With r²SCAN+rVV10, we obtain for WOCl4/Ir(111), clean surface (adsorbed as the whole molecule, 0.98 per square nanometre) (remark: partly dissociated, with a bond stretched by over 18%; at best metastable, as a reacted form is lower in r2SCAN+rVV10) a minimum W-Ir distance between adsorbate W and surface Ir of 2.50 Å, a minimum Cl-Ir distance between adsorbate Cl and surface Ir of 2.38 Å, a minimum O-Ir distance between adsorbate O and surface Ir of 2.08 Å, a largest change in d(W–Cl) from the free to the adsorbed molecule of 0.494 Å and a largest change in d(W–O) from the free to the adsorbed molecule of 0.095 Å.